Computed values

Task: estimate the LDA result for Li2ZnScInSe4S in Cm (remark: doubtful: it includes the strain energy of another functional's geometry).
Answer: ΔE<sub>f</sub> -1.1 eV/atom

Q: What does r²SCAN+D4 give for Li<sub>2</sub>TlAsO<sub>4</sub> in No. 121?
A: The ΔE<sub>f</sub> is -1.7 eV/atom.

Q: What does PBEsol give for Cu3VS2Te2 in Cmm2?
A: The ΔE<sub>f</sub> is -0.4 eV/atom.

Q: What does r²SCAN+rVV10 give for In2NiCu in P4/mmm?
A: The ΔE<sub>f</sub> is 0.0 eV/atom.

Task: estimate the LDA result for MgHf<sub>4</sub>InC<sub>2</sub> in No. 187 (remark: doubtful: it includes the strain energy of another functional's geometry).
Answer: ΔE<sub>f</sub> -0.6 eV/atom

Task: estimate the HSE06 result for Cd<sub>2</sub>HgZn<sub>3</sub>O<sub>6</sub> in No. 156.
Answer: ΔE<sub>f</sub> -1.1 eV/atom

Task: estimate the RPA@r²SCAN result for MgPtCuPb in F-43m.
Answer: ΔE<sub>f</sub> -0.2 eV/atom

Task: estimate the r2SCAN result for HgPbF<sub>6</sub> in No. 148.
Answer: ΔE<sub>f</sub> -1.9 eV/atom